Q: What does WC give for TaWSi (space group P3m1, trigonal)?
A: The density of states within about 0.2 eV of the Fermi level is 0.571 states/eV per atom and the mean Fermi velocity is 5.147 10⁵ m/s.